crystal	space group	system	functional	remark	result
NbSi₂	P6₂22, No. 180	solute Ni atoms, rich limits from the elemental reference phases or the onset of spontaneous vacancy formation, neglecting secondary compound phases	r2SCAN	not checked against measurements	equilibrium activation energy of diffusion as an interstitial, from its most stable site (Nb-rich) 2.89 eV; equilibrium activation energy of diffusion as an interstitial, from its most stable site (Si-rich) 2.24 eV
TiSi₂	Fddd, No. 70	solute Os atoms, rich limits from the elemental reference phases or the onset of spontaneous vacancy formation, neglecting secondary compound phases	RPBE on r2SCAN geometries	not checked against measurements	equilibrium activation energy of diffusion as an interstitial, from its most stable site (Ti-rich) 2.48 eV; equilibrium activation energy of diffusion as an interstitial, from its most stable site (Si-rich) 3.98 eV
CoSi2	Fm-3m	dissolved Cd, rich limits set by the pure elements or spontaneous vacancies, ignoring other compounds	optB86b-vdW on r2SCAN geometries	not checked against measurements	equilibrium activation energy of diffusion as an interstitial, from its most stable site (Co-rich) 4.05 eV; equilibrium activation energy of diffusion as an interstitial, from its most stable site (Si-rich) 3.38 eV
HfC	Fm3̄m, No. 225	solute Ge atoms, rich limits from the elemental reference phases or the onset of spontaneous vacancy formation, neglecting secondary compound phases	r2SCAN	not checked against measurements	equilibrium activation energy of diffusion as an interstitial, from its most stable site (Hf-rich) 7.67 eV; equilibrium activation energy of diffusion as an interstitial, from its most stable site (C-rich) 6.22 eV
Nb₂N	P3̄1m, No. 162	solute Ge atoms, rich limits from the elemental reference phases or the onset of spontaneous vacancy formation, neglecting secondary compound phases	RPBE on r2SCAN geometries	not checked against measurements; a lower, disordered structure isn't counted; this route is in doubt	equilibrium activation energy of diffusion as an interstitial, from its most stable site (Nb-rich) 3.60 eV; equilibrium activation energy of diffusion as an interstitial, from its most stable site (N-rich) 4.43 eV
RhSi	Pnma, No. 62	solute Mn atoms, rich limits from the elemental reference phases or the onset of spontaneous vacancy formation, neglecting secondary compound phases	r2SCAN	not checked against measurements	equilibrium activation energy of diffusion as an interstitial, from its most stable site (Rh-rich) 2.97 eV; equilibrium activation energy of diffusion as an interstitial, from its most stable site (Si-rich) 3.78 eV
MoC	P6̄m2, No. 187	solute Sn atoms, rich limits from the elemental reference phases or the onset of spontaneous vacancy formation, neglecting secondary compound phases	PBEsol on r2SCAN geometries	not checked against measurements	equilibrium activation energy of diffusion as an interstitial, from its most stable site (Mo-rich) 9.21 eV; equilibrium activation energy of diffusion as an interstitial, from its most stable site (C-rich) 9.66 eV
WN	Pm3̄m, No. 221	solute Ir atoms, rich limits from the elemental reference phases or the onset of spontaneous vacancy formation, neglecting secondary compound phases	optB86b-vdW on r2SCAN geometries	not checked against measurements	equilibrium activation energy of diffusion as an interstitial, from its most stable site (W-rich) 5.61 eV; equilibrium activation energy of diffusion as an interstitial, from its most stable site (N-rich) 6.69 eV
Ta₄N₅	I4/m, No. 87	solute Mo atoms, rich limits from the elemental reference phases or the onset of spontaneous vacancy formation, neglecting secondary compound phases	RPBE on r2SCAN geometries	not checked against measurements	equilibrium activation energy of diffusion as an interstitial, from its most stable site (Ta-rich) 5.24 eV; equilibrium activation energy of diffusion as an interstitial, from its most stable site (N-rich) 7.01 eV
RuSi	Pm3̄m, No. 221	solute Ga atoms, rich limits from the elemental reference phases or the onset of spontaneous vacancy formation, neglecting secondary compound phases	r2SCAN	not checked against measurements; this route is in doubt	equilibrium activation energy of diffusion as an interstitial, from its most stable site (Ru-rich) 8.26 eV; equilibrium activation energy of diffusion as an interstitial, from its most stable site (Si-rich) 7.99 eV
HfN	Fm3̄m, No. 225	solute Sn atoms, rich limits from the elemental reference phases or the onset of spontaneous vacancy formation, neglecting secondary compound phases	r2SCAN	not checked against measurements	equilibrium activation energy of diffusion as an interstitial, from its most stable site (Hf-rich) 10.17 eV; equilibrium activation energy of diffusion as an interstitial, from its most stable site (N-rich) 11.05 eV
ZrC	Fm-3m	dissolved Pd, rich limits set by the pure elements or spontaneous vacancies, ignoring other compounds	RPBE on r2SCAN geometries	not checked against measurements	equilibrium activation energy of diffusion as an interstitial, from its most stable site (Zr-rich) 5.31 eV; equilibrium activation energy of diffusion as an interstitial, from its most stable site (C-rich) 4.44 eV